First-principles data

indium incorporated substitutionally at one lattice site 3.4 Å into ferromagnetic nickel from its (100) surface / rev-vdW-DF2 / height of In relative to the top atomic plane of the clean surface -3.39 angstrom / shift of In from its lattice site 0.06 angstrom / distance from the indium atom to its nearest nickel neighbor 2.53 angstrom / net Bader charge of In 0.49 e / change in slab magnetic moment -2.2 μ_B / largest shift in a host atom's position 0.16 angstrom